Computed values

reactant complex of the gas-phase reaction MoH2Cp2 + SiF(OH)(OSiH3)2 → MoH(OSiF(OSiH3)2)Cp2 + H2, singlet; second reactant: a molecular model of a silanol beside a fluoride; surface modeled: silica by ωB97X-D3(BJ) → d(Mo–H) for the bond broken by the reaction 1.67 Å, Mayer bond order for the molybdenum–hydrogen bond that undergoes cleavage in the reaction 0.80, d(H–O) for the bond broken by the reaction 0.98 Å, Mayer bond order for the hydrogen–oxygen bond that undergoes cleavage in the reaction 0.87, Mo–O distance (bond formed in the reaction) 3.60 Å, MBO of the Mo–O bond that forms in the reaction 0.00